Calculated properties

At the ωB97M-V/C-PCM//B3LYP-D4 level, the aqueous cleavage of the Si-Ge bond of Si(OH)3-GeH3 (a cluster model of SiGe) by OH⁻ (3 further explicit waters, etchant at 1 mol/L, associative path) (remark: this method missed its lab check; the change with temperature is unreliable; ωB97M-V's barriers for Ge and SiGe are far above those from measured etch rates) shows a log10(k$_{Eyring}$/s⁻¹) per bond at 80 °C with 1 mol/L etchant of 4.6. According to PBE0-D3(BJ)/SMD//B3LYP-D4, the attack by water, facilitated by aqueous H$_2$PO$_4$⁻, that cleaves the Si–N linkage of a Si(NHSiH$_3$)$_2$(OH)-NHSiH$_3$ cluster representing silicon nitride (3 extra explicit H2O, [etchant] = 1 M, associative pathway) (remark: this method missed its lab check; the change with temperature is unreliable; ωB97M-V's Si-N barriers are far below those from measured etch rates) has a log10(k$_{Eyring}$/s⁻¹) per bond at 80 °C with 1 mol/L etchant of 0.0 and a log10(k$_{Eyring}$/s⁻¹) per bond at 160 °C with 1 mol/L etchant of 0.5. At the DLPNO-CCSD(T)/CBS//B3LYP-D4 plus ωB97M-V/SMD solvation level, HF-induced splitting of Al(OH)$_2$(H$_2$O)-NHAl(OH)$_2$(H$_2$O) (AlN model cluster) at its Al–N bond under aqueous conditions (1 M etchant, 3 more waters treated explicitly, bond from the metal to the incoming group forms first) (remark: this method missed its lab check; the change with temperature is unreliable; the metal has fewer neighbors than in many solids, so may react far more easily than its film; the metal may hold too few waters; ωB97M-V's barriers on metals are below measured ones; forms with a further bridge, which can be much lower, were left out) shows a log10(k$_{Eyring}$/s⁻¹) per bond at 80 °C with 1 mol/L etchant of 5.9. At the ωB97M-V/C-PCM//B3LYP-D4 level, the aqueous cleavage of the Ti-N bond of Ti(OH)3-NHTi(OH)3 (a cluster model of the oxidised surface of a nitride of Ti) by water (helped by NH3) (3 additional explicit water molecules, 1 M etchant, hydrolysis) (remark: this method missed its lab check; the change with temperature is unreliable; the metal has fewer neighbors than in many solids, so may react far more easily than its film; the metal may hold too few waters; ωB97M-V's barriers on metals are below measured ones; forms with a further bridge, which can be much lower, were left out) shows a log10(k$_{Eyring}$/s⁻¹) per bond at 80 °C with 1 mol/L etchant of 8.8. According to LC-ωPBE-D3(BJ)/SMD//B3LYP-D4, the aqueous cleavage of the Si-O bond of SiF3-OSO2OH (a cluster model of SiO2 in sulfuric acid) by HF2⁻ (3 extra explicit H2O, [etchant] = 1 M, associative pathway) (remark: this method missed its lab check; the change with temperature is unreliable) has a log10(k$_{Eyring}$/s⁻¹) per bond at 80 °C with 1 mol/L etchant of 9.6. According to ωB97M-V/C-PCM//B3LYP-D4, the aqueous cleavage of the Si-O bond of Si(OH)2-O in the ring Si(OH)2O(Si(OH)2O) (a cluster model of strained SiO2) by HF (3 extra explicit H2O, [etchant] = 1 M, associative pathway) (remark: this method missed its lab check; the change with temperature is unreliable) has a log10(k$_{Eyring}$/s⁻¹) per bond at 80 °C with 1 mol/L etchant of 6.7. According to LC-ωPBE-D3(BJ)/SMD//B3LYP-D4, the wet-etch step in which aqueous F⁻ breaks the Si-Ge bond of the SiGe cluster model Si(GeH$_3$)(OH)$_2$-GeH$_3$ (3 extra explicit H2O, [etchant] = 1 M, associative pathway) (remark: this method missed its lab check; the change with temperature is unreliable; ωB97M-V's barriers for Ge and SiGe are far above those from measured etch rates) has a log10(k$_{Eyring}$/s⁻¹) per bond at 80 °C with 1 mol/L etchant of 3.8. At the PBE0-D3(BJ)/SMD//B3LYP-D4 level, Si(CH$_3$)$_3$–OSiH$_3$ + OH⁻(aq) (Si–O cleavage, low-k SiCOH cluster model) (3 extra explicit H2O, [etchant] = 1 M, associative pathway) (remark: this method missed its lab check; the change with temperature is unreliable) shows a log10(k$_{Eyring}$/s⁻¹) per bond at 80 °C with 1 mol/L etchant of -0.3.